Simulation summary

- an O vacancy near the interface of orthorhombic HfO2(100) on amorphous SiO2, 1.8 Å into the orthorhombic HfO2 from interface 1, at a site bonded to 3 Hf: HISS (remark: one site in one model; a metastable level in HSE06; the defect moves or rebonds away from this site; the same calculation in HSE06 missed its lab check) thermodynamic transition level (+2/+1) with respect to the valence band maximum of orthorhombic HfO$_{2}$ 6.79 eV, thermodynamic transition level (+2/-2) with respect to the valence band maximum of orthorhombic HfO$_{2}$ 5.75 eV